Mg3ZnLa4Sn4 [C2/m] by r2SCAN+SOC → mean atomic volume 28 Å³ per atom
AuSn [P4/mmm, No. 123], (110) surface, 14.6 Å thick by WC → DOS within ~0.2 eV of EF 0.421 states/eV per atom
Ca₂In₈Ga [P4/mmm, No. 123], neutral C in an interstitial position, periodic cell with 33 atoms by mBEEF → DOS within ~0.4 eV of EF 0.422 states/eV per atom
B₆P₅Sb [Cm, No. 8] by evGW0@r2SCAN → theoretical largest spacing between adjacent energy levels near the Fermi level 1.095 eV, theoretical energy of the lowest unoccupied state relative to the highest occupied state 1.095 eV
Co2Pd6Ni [Fmmm], (100) surface, 7.6 Å film by PBEsol → DOS within ~0.2 eV of EF 1.357 states/eV per atom, spin polarisation in the vicinity of the Fermi level -72.69 %, maximum spin magnetic moment on a single atom 2.177 μB
Sc₂S₂Te [Immm, No. 71], (010) surface, 5.1 Å thick by r2SCAN+SOC (remark: doubtful: it includes the strain energy of another functional's geometry) → E_surf 0.4 J/m2
NaBH₃ [P1̄, No. 2], (010) surface, 12.7 Å thick by r2SCAN+D3(BJ) → E_surf 0.4 J/m2
ThNF [R-3m], Ta substituting for Th, 1 in 8 by HSE06 → cell parameter a 3.957 angstrom, unit-cell parameter c 20.44 angstrom, mean distance between the dopant and its 8 nearest neighbours 2.594 angstrom, relative variation of the volume per atom -1.330 %
Ni₅Si [Cmmm, No. 65], neutral N in an interstitial position, periodic cell with 36 atoms by HSEsol → maximum spin magnetic moment on a single atom 0.848 μB
CoPtAl₂ [P2₁, No. 4] by PET-OMat-S (machine-learned potential) → mean atomic volume 14 Å³ per atom
NiPd₃Au₃Al [C2/c, No. 15] by PBEsol → theoretical electronic band gap 0.0 eV
Pd₅Se₄ [P2₁/c, No. 14], I substitutional on Se (site 1 of 2), site fraction 1/16 by PBEsol → energy of substitution 0.4 eV